When a sheet of Sn4PtS9Se [Cm] (2 layers) is calculated with HSE06+D3(BJ) (remark: doubtful), the CBM depth below vacuum is 4.81 eV.

We ran hybrid DFT (HSE06) on the (010) surface plane of InGaAlP$_3$ [Cc, monoclinic] (thickness t = 11.9 Å) and found that its CBM depth below vacuum is 3.81 eV.

When the (11$\bar{2}$0) surface plane of In$_4$P$_3$As [P3m1, trigonal] (thickness t = 4.2 Å) is calculated with DFT-PBEsol, the CBM depth below vacuum is 3.63 eV.

We ran HSE06@PBE on a nanosheet of TlF [Pbcm, orthorhombic] (1L nanosheet) and found that its CBM depth below vacuum is 2.11 eV.

When the (100) surface of Cs2MoOCl5 [I4mm] (10.7 Å film) is calculated with DFT (LDA), the CBM depth below vacuum is 4.87 eV.

We ran DFT-PBEsol on the (100) surface plane of Mg$_2$Zn$_3$S$_4$Se [I$\bar{4}$m2, tetragonal] (thickness t = 7.8 Å) and found that its CBM depth below vacuum is 3.61 eV.

When the (100) surface plane of Hg$_3$ZnSe$_4$ [I$\bar{4}$2m, tetragonal] (thickness t = 12.0 Å) is calculated with DFT (LDA), the CBM depth below vacuum is 5.42 eV.

When the (100) surface plane of Na$_2$MgSnSe$_4$ [I$\bar{4}$, tetragonal] (thickness t = 6.9 Å) is calculated with hybrid DFT (HSE06), the CBM depth below vacuum is 3.62 eV.

When the (101) surface plane of LaAgOSe [P4/nmm, tetragonal] (thickness t = 11.2 Å) is calculated with DFT (LDA), the CBM depth below vacuum is 2.43 eV.

When the (100) surface plane of Li$_2$InSbSe$_4$ [I$\bar{4}$m2, tetragonal] (thickness t = 11.1 Å) is calculated with DFT (r2SCAN), the CBM depth below vacuum is 4.60 eV.

We ran HSE12s on the (11$\bar{2}$0) surface plane of MgIn$_2$As$_2$ [P6$_3$/mmc, hexagonal] (thickness t = 8.1 Å) and found that its CBM depth below vacuum is 4.04 eV.

We ran HISS+SOC on the (010) surface of Pb4Cd2S3Se3 [C2/m] (18.5 Å film) and found that its CBM depth below vacuum is 4.17 eV.

When the (100) surface plane of In$_2$SnTeO$_8$ [Cmmm, orthorhombic] (thickness t = 10.0 Å) is calculated with HISS+SOC, the CBM depth below vacuum is 8.06 eV.

When the (010) surface plane of ScBi$_2$S$_4$Cl [C2/m, monoclinic] (thickness t = 3.9 Å) is calculated with HISS, the CBM depth below vacuum is 4.02 eV.

When a (11$\bar{2}$0)-cut slab of ScCuO$_2$ (around 10 angstroms thick, outermost scandium swapped out for indium) is calculated with DFT (LDA), the CBM depth below vacuum is 3.92 eV.

We ran hybrid DFT (HSE06) on the (100) surface plane of MgSe$_2$ [C2/m, monoclinic] (thickness t = 9.2 Å) and found that its CBM depth below vacuum is 5.20 eV.